[ωB97M-V//ωB97X-D3(BJ)] gaseous CuHCl, name: chlorohydridocopper: copper 3d content of the orbital containing the added electron in the relaxed negative ion = 57 %, copper 4s content of the orbital containing the added electron in the relaxed negative ion = 29 %, hydrogen 1s content of the orbital containing the added electron in the relaxed negative ion = 12 %, r_rms (added-electron orbital, anion at its optimized geometry) = 1.3 angstrom
[ωB97M-V//ωB97X-D3(BJ)] gaseous Cu(acac)2, name: bis(acetylacetonato)copper: copper 3d content of the orbital containing the added electron in the relaxed negative ion = 76 %, oxygen 2p content of the orbital containing the added electron in the relaxed negative ion = 17 %, carbon 2p content of the orbital containing the added electron in the relaxed negative ion = 4 %, r_rms (added-electron orbital, anion at its optimized geometry) = 1.4 angstrom